DFT results

cubic ordered GaSb0.25P0.75 in P-43m, #215 by LDA -> energy of mixing from GaSb and GaP in the F-43m structure 58.65 meV/atom
cubic ordered GaSb0.75P0.25 in P-43m, #215 by r2SCAN+D4 -> energy of mixing from GaSb and GaP in the F-43m structure 52.70 meV/atom